{"compound": "Zr2ZnAl", "space_group": "Amm2", "system": "(010) surface, 5.0 Å film", "method": "BEEF-vdW", "remark": "doubtful: it includes the strain energy of another functional's geometry", "surface energy [J/m2]": 1.75}
{"compound": "FeHfP", "space_group": "Pnma, No. 62", "system": "(100) facet, thickness t = 12.4 Å", "method": "MS-PBEl", "remark": "doubtful: it includes the strain energy of another functional's geometry", "surface energy [J/m2]": 2.47}
{"compound": "Ag2FeLa5", "space_group": "Pbam, No. 55", "system": "(010) facet, thickness t = 18.3 Å", "method": "HISS+SOC", "remark": "doubtful: it includes the strain energy of another functional's geometry", "surface energy [J/m2]": 0.63}
{"compound": "Co2Se3", "space_group": "R-3c, No. 167", "system": "(0001) facet, thickness t = 7.7 Å", "method": "r2SCAN", "surface energy [J/m2]": 0.23}
{"compound": "CsHgInCl6", "space_group": "P312", "system": "(11-20) surface, 10.1 Å film", "method": "PET-OMat-S (machine-learned potential)", "surface energy [J/m2]": 0.07}
{"compound": "Ir4Ru", "space_group": "R-3m, No. 166", "system": "(10-11) facet, thickness t = 7.0 Å", "method": "LDA", "remark": "doubtful: it includes the strain energy of another functional's geometry", "surface energy [J/m2]": 3.76}
{"compound": "Ba2Se3", "space_group": "Cmc21", "system": "(010) surface, 17.6 Å film", "method": "MACE-MPA-0 (machine-learned potential)", "surface energy [J/m2]": 0.32}
{"compound": "Cu3YSr2O6", "space_group": "P4/mmm, No. 123", "system": "(101) facet, thickness t = 3.6 Å", "method": "HSE06", "remark": "doubtful: it includes the strain energy of another functional's geometry", "surface energy [J/m2]": 0.86}
{"compound": "ordered Mg0.5Zn0.5O", "space_group": "Pmmn, No. 59", "system": "(100) facet, thickness t = 7.5 Å", "method": "SevenNet-0 (machine-learned potential)", "surface energy [J/m2]": 1.78}
{"compound": "HfZrCSb", "space_group": "P-3m1", "system": "(11-20) surface, 8.5 Å film", "method": "PBEsol", "surface energy [J/m2]": 1.93}
{"compound": "CuHf2Si4", "space_group": "Cmcm, No. 63", "system": "(001) facet, thickness t = 7.3 Å", "method": "HSE06", "remark": "doubtful: it includes the strain energy of another functional's geometry", "surface energy [J/m2]": 1.94}
{"compound": "ZnRhRuTi", "space_group": "F-43m, No. 216", "system": "(110) facet, thickness t = 6.4 Å", "method": "PBEsol", "surface energy [J/m2]": 2.26}